Simulation summary

Task: estimate the r²SCAN result for AgMo2O8Rb3 (P-3m1).
Answer: volume per atom 18.4 A^3/atom

Q: What does r²SCAN give for AuBa2Si2 (C2/m)?
A: The Ba 5p orbital occupancy per atom is 6.0, the Ba 5p-band center vs. E_F (occupied states) is -13.79 eV, the Au 5d orbital occupancy per atom is 9.7, the Au 5d-band center vs. E_F (occupied states) is -4.84 eV, the Si 3p orbital occupancy per atom is 3.6 and the Si 3p-band center vs. E_F (occupied states) is -2.17 eV.